First-principles data

Formula; Symmetry; Functional; Heat of formation [eV atom⁻¹]
SrCu; P63/mmc; r2SCAN+rVV10; -0.05